{"compound": "N1 Nb1", "space_group": "Fm-3m, No. 225", "system": "in tension along [221], other stresses relaxed", "method": "r2SCAN meta-GGA", "remark": "in r2SCAN the structure is unstable, or nearly so, even before it's strained", "shortest interatomic distance d(Nb–N) at the highest stress for pairs that were neighbours before straining [angstrom]": 2.2, "maximum Nb–N bond length at peak stress (bonds as defined in the unstrained crystal) [angstrom]": 2.23}